First-principles data

ZrRhAs in F-43m, temperature: 300; DFT-r2SCAN; maximum directional lattice thermal conductivity at 300 K from the Boltzmann transport equation with r2SCAN: 23.17 W/mK; direction-averaged phonon thermal conductivity of the isotopically pure crystal at 300 K from the Boltzmann transport equation with r2SCAN: 23.67 W/mK; r2SCAN BTE 4ph share of heat-carrying phonon scattering at T = 300 K: 6.7 %; phonon MFP at 50% of cumulative κL at 300 K from the Boltzmann transport equation with r2SCAN: 44.9 nm; a-axis lattice thermal conductivity at 300 K (r2SCAN, phonon BTE): 23.17 W/mK; κph(300 K) parallel to b from the Peierls–Boltzmann equation at the r²SCAN level: 23.17 W/mK
Mg2Cr3VO8 in R-3m; r2SCAN+U (remark: the crystal is unstable); negative of the reaction energy with ice: 0.22 eV per molecule
Mo4P3Te2 in P63/mmc; r2SCAN+D4; mean atomic volume: 18 Å³/atom
Ho4Sb3(3 1 0) surface in I-43d; r2SCAN+rVV10; surface energy per unit area: 1.2 J m-2
TaBO4 in I41/amd; fully quasi-harmonic phonons in HSE06 (with r2SCAN's k-mesh correction); αV/3 (300 K, full QHA, HSE06): 3.0 ppm/K
AlB2-type MgB2 in P6/mmm; DFT-r2SCAN; electron-phonon resistivity at 300 K: 6 μΩ cm [experiment: resistivity 8 μΩ cm (AlB2 type, 273 K)]
K2IrVO6 in Fm-3m, (100) surface; DFT-r2SCAN; surface energy per unit area: 0.6 J m-2
SrSn2O5 in Cmcm; DFT-HSE06; calculated smallest valence-to-conduction band separation at the same k-point: 4.23 eV; mass per unit volume: 6.13 g/cm^3; energy above the convex hull of competing phases: 101 meV per atom
SmAcBe2O5 in Cc; DFT-r2SCAN; formation energy: -3.3 eV/atom
Ta4InSnB4 in P-6m2; DFT-r2SCAN; formation energy: -0.5 eV/atom
La3Pd4 in R-3; DFT-r2SCAN; mean atomic volume: 24 Å³/atom
dolomite-type MgSn(BO3)2; DD-r2SCANH with spin-orbit coupling; calculated energy gap: 7.7 eV
MAX-phase Ta2GaC; DFT-r2SCAN; modulus of rigidity (G): 122 GPa; modulus of elasticity: 307 GPa
Cu5ZnO8 in I-4m2; r2SCAN+U with the gap of HSE06, with independent particles; k_film(193 nm): 0.83; n (film, λ = 193 nm): 1.06
Co3AlO6 in I41/amd; DFT-r2SCAN; K0: 204 GPa
SiP in P42/m, carriers: holes; PBEsol, with HSE06's band energies; acoustic-phonon contribution to the hole resistivity, to the nearest 5%: 5 %; valence-band DOS mass m*_DOS based on HSE06 band energies: 1.39 m_e
K6MgBr8 in Fm-3m; DFT-r2SCAN; mass per unit volume: 2.70 g/cm^3; energy above the convex hull of competing phases: 11 meV per atom; E_coh per atom: 3.09 eV/atom
MgPtBe4 in F-43m; DFT-r2SCAN; modulus of rigidity (G): 147 GPa; modulus of elasticity: 331 GPa
LiY2MgZrN4 in R3m; DFT-r2SCAN; K0: 168 GPa
Mn2ZnAl6Sb6Te3 in R3; r2SCANh; mean atomic volume: 30 Å³/atom
Y2Fe3Co in R-3m; DFT-r2SCAN; modulus of rigidity (G): 59 GPa; modulus of elasticity: 149 GPa
BeB2O4 in I-4, temperature: 300, grain: 20; Boltzmann equation in the hybrid HSE06; average κL at 300 K (HSE06, BTE): 152.01 W/mK; phonon thermal conductivity κph in the direction where it is lowest, from the Boltzmann equation with HSE06 at 300 K: 140.98 W/mK; lattice thermal conductivity anisotropy ratio κ_max/κ_min at 300 K (BTE, HSE06): 1.23; mean relative phonon linewidth at 300 K (BTE, HSE06): 0.20 %; coherence (tunnelling) conductivity normalised to total κL at 300 K (HSE06 + BTE): 0.07 %; directionally averaged HSE06 κL at 300 K with 20 nm grains: 25.8 W/mK
Cu3BSe4 in I-42m; DFT-r2SCAN; r2SCAN electron-phonon resistivity at 300 K in the lowest-resistivity direction, including any SOC correction: 27.35 μΩ cm
K2LiCoH6 in R-3m; r2SCAN+rVV10; formation energy: -0.4 eV/atom
HoIr3O6 in C2/m; DFT-r2SCAN; mean atomic volume: 13 Å³/atom
CsAlO2 in I4/mmm; r2SCAN0; calculated smallest valence-to-conduction band separation at the same k-point: 5.93 eV; mass per unit volume: 4.50 g/cm^3; energy above the convex hull of competing phases: 77 meV per atom
ReGaGe in P4/nmm; r2SCAN+rVV10; mean atomic volume: 14 Å³/atom
Ho3Zr2Al4 in P63/mcm; DFT-PBEsol; modulus of rigidity (G): 36 GPa; modulus of elasticity: 94 GPa
Ta2O5 in Pmmn; DFT-HSE06; formation energy: -2.9 eV/atom [experiment: Ta2O5 (phase not stated): formation enthalpy -2100 kJ/mol (298 K)]
Nb4PTe4 in Pbam; r2SCAN+rVV10; mean atomic volume: 26 Å³/atom
Ag6SiO4(SO4) in I41/amd; r2SCAN+rVV10; modulus of rigidity (G): 24 GPa; modulus of elasticity: 67 GPa
SrFe2OS2(1 0 1) surface in Pmmn; DFT-r2SCAN; ionisation energy: 3.7 eV